First-principles data

- carbon at the (110) twist boundary (Σ3) of bcc tungsten, interstitial, 4.69 solute atoms per nm²: LAK + Landauer transport (remark: the same calculation in r2SCAN missed its lab check on pure metals' clean boundaries; the functionals differ widely on the added resistance; may not be converged) Δγ_GB (specific resistance change from the clean GB) -0.59 fΩ m², Sharvin-corrected specific resistance 1.48 fΩ m², mean electron reflection probability 50.8 %, area-normalized Landauer conductance 0.3439 ×10¹⁵ S/m²
- Ru substituting for Cu at the Σ5 (310)[001] symmetric tilt grain boundary in θ-CuAl2, 2.2 solute atoms per nm²: PBEsol + Landauer transport (remark: the same calculation in r2SCAN missed its lab check on pure metals' clean boundaries; may include another fault beside the boundary; the solute hardly binds there; the solute's site lies off the boundary plane; may not be converged) Δγ_GB (specific resistance change from the clean GB) 0.226 fΩ m², Sharvin-corrected specific resistance 0.673 fΩ m², mean electron reflection probability 39.1 %, area-normalized Landauer conductance 0.5816 ×10¹⁵ S/m²
- Ni at the interface of a Σ13 (431)[-111] symmetric tilt bicrystal of fcc Cu, substituting for Cu, 1.02 solute atoms per nm²: LAK + Landauer transport (remark: the same calculation in r2SCAN missed its lab check on pure metals' clean boundaries; the solute hardly binds there; the solute's site lies off the boundary plane; may not be converged) Δγ_GB (specific resistance change from the clean GB) 0.010 fΩ m², Sharvin-corrected specific resistance 0.157 fΩ m², mean electron reflection probability 15.3 %, area-normalized Landauer conductance 0.9774 ×10¹⁵ S/m²
- O interstitial at the asymmetric Σ75 (3 -4 0)/(2 -11 10) grain boundary in fcc Ir (misorientation 52.2°), site ranked 120 of 132 from the most stable by a learned potential, 0.9 solute atoms per nm²: LAK + Landauer transport (remark: the same calculation in r2SCAN missed its lab check on pure metals' clean boundaries) Δγ_GB (specific resistance change from the clean GB) 0.061 fΩ m², Sharvin-corrected specific resistance 0.677 fΩ m², average probability that an electron coming from the (3 -4 0) grain is reflected 57.7 %, average probability that an electron coming from the (2 -11 10) grain is reflected 57.0 %, area-normalized Landauer conductance 0.8476 ×10¹⁵ S/m²
- P substituting for Co at the Σ9 (221)[1-10] symmetric tilt grain boundary in fluorite CoSi2, 2.36 solute atoms per nm²: r2SCAN + Landauer transport (remark: this method missed its lab check on pure metals' clean boundaries; the solute hardly binds there; the solute's site lies off the boundary plane; may not be converged) Δγ_GB (specific resistance change from the clean GB) 0.050 fΩ m², Sharvin-corrected specific resistance 2.03 fΩ m², mean electron reflection probability 62.3 %, area-normalized Landauer conductance 0.3063 ×10¹⁵ S/m²
- Ni at the Σ7 (0001) twist grain boundary in hcp Ru, substituting for Ru, 0.75 solute atoms per nm²: r2SCAN + Landauer transport (remark: this method missed its lab check on pure metals' clean boundaries; may not be converged) Δγ_GB (specific resistance change from the clean GB) -0.007 fΩ m², Sharvin-corrected specific resistance 0.620 fΩ m², mean electron reflection probability 51.1 %, area-normalized Landauer conductance 0.8243 ×10¹⁵ S/m²
- substitutional W on Al sites at the Σ3 (111)[1-10] STGB in CsCl-structured NiAl, 7.04 solute atoms per nm²: LAK + Landauer transport (remark: the same calculation in r2SCAN missed its lab check on pure metals' clean boundaries; may not be converged) Δγ_GB (specific resistance change from the clean GB) 0.792 fΩ m², Sharvin-corrected specific resistance 1.51 fΩ m², mean electron reflection probability 61.9 %, area-normalized Landauer conductance 0.4103 ×10¹⁵ S/m²
- Ru at the Σ7 (321)[-111] symmetric tilt grain boundary in fcc Rh, substituting for Rh, 3.7 solute atoms per nm²: PBEsol + Landauer transport (remark: the same calculation in r2SCAN missed its lab check on pure metals' clean boundaries; may not be converged) Δγ_GB (specific resistance change from the clean GB) 0.034 fΩ m², Sharvin-corrected specific resistance 0.541 fΩ m², mean electron reflection probability 55.4 %, area-normalized Landauer conductance 1.024 ×10¹⁵ S/m²
- W substituting for Al at the Σ3 (111)[1-10] symmetric tilt grain boundary in CsCl-type RuAl, 6.49 solute atoms per nm²: PBEsol + Landauer transport (remark: the same calculation in r2SCAN missed its lab check on pure metals' clean boundaries; the solute hardly binds there; the solute's site lies off the boundary plane; may not be converged) Δγ_GB (specific resistance change from the clean GB) 1.05 fΩ m², Sharvin-corrected specific resistance 2.54 fΩ m², mean electron reflection probability 77.9 %, area-normalized Landauer conductance 0.3062 ×10¹⁵ S/m²
- fluorine at a coherent Σ3 (111)[1-10] twin boundary in face-centered cubic aluminum, substituting for Al, 1.21 solute atoms per nm²: LAK + Landauer transport (remark: the same calculation in r2SCAN missed its lab check on pure metals' clean boundaries; the solute hardly binds there; the solute's site lies off the boundary plane; may not be converged) Δγ_GB (specific resistance change from the clean GB) 0.072 fΩ m², Sharvin-corrected specific resistance 0.207 fΩ m², mean electron reflection probability 22.1 %, area-normalized Landauer conductance 1.069 ×10¹⁵ S/m²
- (101)-twinned MnP-type NiSi with Si replaced by Mn at the twin boundary, 0.99 solute atoms per nm²: r2SCAN + Landauer transport (remark: this method missed its lab check on pure metals' clean boundaries; a lower structure may exist; what a magnetic solute adds depends strongly on the functional; may not be converged) Δγ_GB (specific resistance change from the clean GB) 0.43 fΩ m², Sharvin-corrected specific resistance 2.10 fΩ m², mean electron reflection probability 56.7 %, area-normalized Landauer conductance 0.2699 ×10¹⁵ S/m²
- Ru substituting for Ti at the (113) twin boundary in C54 TiSi2, 1.4 solute atoms per nm², with a the shortest axis and c the longest: r2SCAN + Landauer transport (remark: this method missed its lab check on pure metals' clean boundaries; may not be converged) Δγ_GB (specific resistance change from the clean GB) 0.26 fΩ m², Sharvin-corrected specific resistance 1.93 fΩ m², mean electron reflection probability 53.8 %, area-normalized Landauer conductance 0.2780 ×10¹⁵ S/m²
- Cu at the Σ9 symmetric tilt GB in bcc Mo with boundary plane (221) and tilt axis [1-10], substituting for Mo, 1.12 solute atoms per nm²: PBEsol + Landauer transport (remark: the same calculation in r2SCAN missed its lab check on pure metals' clean boundaries; may not be converged) Δγ_GB (specific resistance change from the clean GB) -0.030 fΩ m², Sharvin-corrected specific resistance 0.816 fΩ m², mean electron reflection probability 50.2 %, area-normalized Landauer conductance 0.6158 ×10¹⁵ S/m²